RuWTa$_{2}$ [Fm$\bar{3}$m, No. 225]
functional: r2SCAN
remark: doubtful
density of states within about 0.2 eV of the Fermi energy: 0.344 states/eV per atom
average band velocity magnitude at E$_{F}$: 3.373 10⁵ m/s